Aluminum incorporated on the zinc sublattice (11-fold site) in Ir2AuZn4 [Cmmm, #65] (sublattice concentration 1/16) was studied in r²SCAN, where its lattice constant a equals 5.895 Å, its lattice constant b equals 8.558 Å, its lattice constant c equals 4.261 Å, its mean distance from the doped site to its 11 nearest neighbours equals 2.765 Å and its change in volume per atom equals 0.104 %.

Within r²SCAN, selenium incorporated on the bismuth sublattice (12-fold site) in Ba5Bi2O2 [P4/mmm, #123] (sublattice concentration 1/8) is found to have a lattice constant a of 5.351 Å, a lattice constant c of 10.88 Å, a mean distance from the doped site to its 12 nearest neighbours of 3.703 Å and a change in volume per atom of 0.327 %.

Within GGA-PBEsol, Li substituting for V in Mg2VO4 [Fd-3m] (1 in 4) is found to have a lattice constant a of 8.386 Å, a mean distance from the doped site to its 4 nearest neighbours of 1.976 Å and a change in volume per atom of 2.115 %.

Cadmium incorporated on the aluminum sublattice in InAlSb2 [R3m, #160] (biaxially strained by -1% in the (0001) plane ({111} in cubic notation), 25% replaced by cadmium) was studied in GGA-PBEsol, where its lattice constant a equals 4.440 Å, its lattice constant c equals 22.39 Å, its mean distance from the doped site to its 4 nearest neighbours equals 2.745 Å and its change in volume per atom equals 1.330 %.

Within r²SCAN, CoIn6 [P4/mmm, #123] (remark: doubtful: the k-mesh, or the interpolation on it, may be too coarse) is found to have a lattice constant a of 4.496 Å, a lattice constant c of 7.978 Å and a mean distance to the nearest neighbour of 2.834 Å.

Within r²SCAN, ZrPd12Bi3 [P4/mmm, #123] is found to have a lattice constant a of 4.068 Å and a lattice constant c of 16.38 Å.

Within r²SCAN, tellurium trioxide (TeO3) [P6322, #182] is found to have a lattice constant a of 4.769 Å and a lattice constant c of 4.450 Å.

Within r²SCAN, mercury incorporated on the gallium sublattice (next to 3 As and 1 P) in Ga3Al3PAs5 [Pmm2, #25] (sublattice concentration 1/6) is found to have a lattice constant a of 3.964 Å, a lattice constant b of 12.07 Å, a lattice constant c of 5.711 Å, a mean distance from the doped site to its 4 nearest neighbours of 2.597 Å and a change in volume per atom of 1.710 %.